{"compound": "α-cristobalite SiO2(101) surface with 4.9 single silanol groups per nm²", "system": "band of the O-H stretch of hydrogen-bonded OH bonded to Hf and Si (one mode per cell) at the reacting site before the step O-HfBr3* + H2O → O-HfBr2(OH)* + HBr (earlier: HfBr4 binds at O-H and loses Br as HBr), cell area 1.6 nm²", "method": "rev-vdW-DF2", "remark": "such values missed their lab check in r2SCAN+rVV10", "vibrational frequency in the harmonic approximation [cm⁻¹]": 3368}